Calculated properties

r2SCAN meta-GGA gives hexagonal BaIrAl9 (P6_3/mmc) an elastic constant (C11) of 102 GPa, an elastic constant (C12) of 53.9 GPa, an elastic constant (C13) of 61.8 GPa, an elastic constant (C33) of 186 GPa and an elastic constant (C44) of 59.7 GPa. r2SCAN meta-GGA gives orthorhombic CaIrSb (Pnma) an elastic constant (C44) of 56.8 GPa, an elastic constant (C55) of 29.9 GPa and an elastic constant (C66) of 28.8 GPa. r2SCAN meta-GGA predicts that orthorhombic TiCoRhPt (Pmmm) has an elastic constant (C44) of 180 GPa, an elastic constant (C55) of 136 GPa and an elastic constant (C66) of 137 GPa. r2SCAN meta-GGA gives cubic La4MgPd (F-43m) an elastic constant (C11) of 59.9 GPa, an elastic constant (C12) of 30.2 GPa and an elastic constant (C44) of 18.8 GPa. r2SCAN+rVV10 predicts that monoclinic Zn(C2NF3)2(AsF6)2 (P2_1/c) has an elastic constant (C11) of 37.3 GPa, an elastic constant (C12) of 11.2 GPa, an elastic constant (C13) of 12.7 GPa, an elastic constant (C22) of 16.7 GPa, an elastic constant (C23) of 16.6 GPa and an elastic constant (C33) of 26.9 GPa. r2SCAN meta-GGA predicts that trigonal Cu2ScGaO4 (P-3m1) has an elastic constant (C11) of 227 GPa, an elastic constant (C12) of 84.8 GPa, an elastic constant (C13) of 107 GPa, an elastic constant (C33) of 450 GPa, an elastic constant (C44) of 25.4 GPa and an elastic constant (C14) of -3.4 GPa. r2SCAN meta-GGA gives MgIr3B2 (P6/mmm) an elastic constant (C11) of 407 GPa, an elastic constant (C12) of 186 GPa, an elastic constant (C13) of 141 GPa, an elastic constant (C33) of 562 GPa and an elastic constant (C44) of 123 GPa. r2SCAN meta-GGA predicts that orthorhombic Sr4Pt3Ag (Pmm2) has an elastic constant (C11) of 69.2 GPa, an elastic constant (C12) of 37.2 GPa, an elastic constant (C13) of 31.6 GPa, an elastic constant (C22) of 78.2 GPa, an elastic constant (C23) of 42.8 GPa and an elastic constant (C33) of 81.3 GPa.